First-principles data

crystal, method, remark, lg(k_des/s⁻¹) at T = 200 °C, lg(k_des/s⁻¹) at T = 300 °C, lg(k_des/s⁻¹) at T = 400 °C
MoOCl4 adsorbed on Mo(110), detailed balance with unit sticking on optB88-vdW//rev-vdW-DF2, "the same calculation in rev-vdW-DF2 missed its lab check on binding energies; some starts fell apart, so it may be short-lived", -45.6, -34.7, -27.0